DFT results

Crystal & Symmetry & Method & Result \\
\hline
AgCuPd2F8 & P-1 & r²SCAN & mean atomic volume 13.3 Å3/atom \\
silver palladium fluoride (Ag2PdF7) & C2/c & HSE06 & calculated smallest valence-to-conduction band separation at the same k-point 1.24 eV \\